Simulation summary

* BaTe (space group P63/mmc): DD-r2SCANH calculated direct gap E_g,dir 2.777 eV